Q: What does r2SCAN give for BaSrScSbO6 in Cm (remark: doubtful)?
A: The conduction-band effective mass is 0.58 mₑ.

Q: What does HSE06 give for Ga5P4Sb in R3m?
A: The conduction-band effective mass is 0.17 mₑ.

Task: estimate the rMS-RPBEl result for LiScPtSn in F-43m.
Answer: conduction-band effective mass 1.42 mₑ

Task: estimate the LDA result for Be3HgS3Se in R3m (remark: doubtful: the gap is so narrow that the bands may be inverted).
Answer: conduction-band effective mass 0.15 mₑ